Computed values

nitrogen atom replacing sulfur in a free-standing 2H-WS2 monolayer by rev-vdW-DF2 (remark: such values missed their lab check) → transition level ε(+/0) measured from the VBM -0.19 eV, transition level ε(+/0) measured down from the CBM 2.06 eV, (+1/0) transition level referenced to vacuum -6.12 eV, transition level ε(0/−) measured from the VBM 0.81 eV, transition level ε(0/−) measured down from the CBM 1.05 eV, (0/-1) transition level referenced to vacuum -5.12 eV
theta-alumina (C2/m), oxygen vacancy defect, global-minimum configuration found for each charge state by HSE06 (remark: its two charges lie on unlike sites or axes; not checked against measurements) → transition level ε(2+/0) measured from the VBM 3.31 eV, pressure coefficient of the (+2/0) charge transition level with respect to the valence band edge -12 meV/GPa, d[EC − ε(+2/0)]/dP 57 meV/GPa
alpha-germanium selenide (Pnma), nitrogen interstitial defect by DD-RSH-CAM (remark: a charge may not be stable; a lower state may be missing; this method missed its lab check) → transition level ε(−/3−) measured from the VBM 1.17 eV, transition level ε(−/3−) measured down from the CBM 0.12 eV
zirconium silicate (I4_1/amd), phosphorus incorporated on the silicon sublattice by HSE06 (remark: the host's gap may be too narrow; this method missed its lab check) → transition level ε(+/−) measured from the VBM 5.63 eV, transition level ε(+/−) measured down from the CBM 0.81 eV
cubic diamond (carbon), substitutional indium by DD-RSH-CAM (remark: not converged with the cell's size; this method missed its lab check) → transition level ε(+/0) measured from the VBM 0.94 eV, transition level ε(+/0) measured down from the CBM 4.62 eV, transition level ε(0/−) measured from the VBM 1.79 eV, transition level ε(0/−) measured down from the CBM 3.77 eV
bixbyite indium oxide, zirconium incorporated on the indium sublattice, 24d site, 6-fold O coordination, mean distance 2.19 Å by r²SCAN with HSE06 band edges + a hydrogenic model with r²SCAN's band mass (remark: less sure for a partly filled d or f shell; the host's gap may be too narrow; this method missed its lab check) → transition level ε(+/0) measured from the VBM 2.58 eV, transition level ε(+/0) measured down from the CBM 0.03 eV
monoclinic hafnium oxide, lithium incorporated on the hafnium sublattice, M_tot = 1 μ_B at q = -2, M_tot = 0 μ_B at q = -3 by DD-r²SCAN (remark: one charge is never the lowest (negative U)) → transition level ε(2−/3−) measured from the VBM 1.92 eV, transition level ε(2−/3−) measured down from the CBM 4.66 eV
amorphous SiO2 (densified) containing one interstitial Li atom, energetically preferred site of each cell, arithmetic mean over cells by DD-PBE0 on r²SCAN geometries (remark: not checked against measurements; the glass is a bond-switching model; charge or spin leaves the guest in some cells) → transition level ε(+/0) measured from the VBM 7.96 eV
m-zirconia, tungsten interstitial defect by G0W0@r²SCAN + r²SCAN relaxation energies (remark: a lower state may be missing; spin-orbit coupling matters here, and is left out; less sure for a partly filled d or f shell; an unsure finite-size correction; the host's gap may be too narrow; not converged with the cell's size; not checked against measurements) → transition level ε(6+/5+) measured from the VBM 1.13 eV, transition level ε(5+/4+) measured from the VBM 1.96 eV, transition level ε(4+/3+) measured from the VBM 2.38 eV
gallium nitride, silicon incorporated on the nitrogen sublattice, net magnetization 1 μB (q = +4), 0 μB (q = +3), metastable geometry for q = +4 by HISS (remark: it has rearranged away from the named sites; one charge is never the lowest (negative U); the same atoms are lower as another defect; an unsure charge correction; this method missed its lab check) → transition level ε(4+/3+) measured from the VBM 1.02 eV, transition level ε(4+/3+) measured down from the CBM 3.04 eV
CuAu-ordered AlGaAs2, cadmium incorporated on the aluminum sublattice, ordered alloy by DD-RSH-CAM (remark: may be too deep; this method missed its lab check) → transition level ε(0/−) measured from the VBM 0.27 eV, transition level ε(0/−) measured down from the CBM 1.76 eV
Ru interstitial in a-GeSe2, energetically preferred site of each cell, arithmetic mean over cells by PBEsol on r²SCAN geometries (remark: not checked against measurements; a learned potential made the glass; the guest binds to a flaw of the glass in some cells; charge or spin leaves the guest in some cells; inside a band) → transition level ε(3+/2+) measured from the VBM -0.75 eV